DFT results

According to DFT (r2SCAN), Zn3Rh3Ir3V2Ta (No. 44) has a mean separation ⟨d⟩ between vanadium and its 12 closest neighbors of 2.698 Å.